Simulation summary

Task: estimate the DFT (PBEsol) result for monoclinic Al5P4Sb (C2/m).
Answer: volume 17.4 Å³/atom

Task: estimate the HSE06 hybrid DFT result for tetragonal intermetallic NbRhNi2 (P4/mmm).
Answer: density of states within about 0.4 eV of the Fermi level 0.381 states/eV per atom